Calculated properties

GaAl₂As₃ (gallium aluminum arsenide) [#156]; PET-MAD-S 1.6 (machine-learned potential); shear modulus (VRH average) 39.91 GPa; Young's modulus E in the Hill approximation 99.94 GPa; ν_VRH 0.252; Vickers hardness (empirical model) 6.026 GPa; longitudinal wave velocity of the polycrystalline aggregate 5.345 km/s; transverse acoustic velocity v_T in polycrystalline form 3.077 km/s